{"compound": "non-crystalline TiO2", "system": "Pd_{Ti} center", "method": "HSE06", "remark": "this method failed its lab check; a learned potential made the glass", "site-to-site standard deviation of the ε(-2/-4) transition level relative to the valence band maximum [eV]": 0.13}
{"compound": "amorphous Si4O5N2", "system": "Cl on N's site", "method": "HSE06", "remark": "this method failed its lab check in oxides; a learned potential made the glass; HSE06 spreads holes too much in silica; the carrier often lies away from the defect", "site-to-site standard deviation of the ε(+2/+1) transition level relative to the valence band maximum [eV]": 0.68, "site-to-site standard deviation of the ε(+1/0) transition level relative to the valence band maximum [eV]": 0.64, "site-to-site standard deviation of the ε(+2/0) transition level relative to the valence band maximum [eV]": 0.57}